Simulation summary

r²SCAN+SOC run on Mo5 Nb7 [Cmmm], tungsten at the molybdenum position (W(Mo)) (next to 4 Mo and 4 Nb), 1 out of 10 finished: density of states within about 0.4 eV of the Fermi energy = 0.820 states/eV per atom